Simulation summary

InGaBi2 [P-4m2, #115] / PBEsol / ΔH_f 0.07 eV/atom
Ba3HfSn2O9 [Cmmm, #65] / PBEsol / ΔH_f -2.75 eV/atom
LaLuO3 [P3m1, #156] / PBE / ΔH_f -3.48 eV/atom
TaMoCo6 [P4/mmm, #123] / PBE (remark: doubtful: it includes the strain energy of another functional's geometry) / ΔH_f -0.12 eV/atom